Calculated properties

Q: What does PBEsol give for Mg1 Ni3 Sc4 in Im-3m, cubic?
A: The DOS near E_F (about ±0.4 eV) is 0.704 states/eV per atom, the arithmetic mean of the Voigt and Reuss shear moduli is 49.99 GPa, the E_Hill is 127.7 GPa, the max. Γ phonon freq. (computed cell) is 387.4 cm^-1, the mixing energy relative to MgSc and NiSc in the Pm-3m structure is 100.2 meV/atom and the Poisson's ratio ν_H in the Hill approximation is 0.277.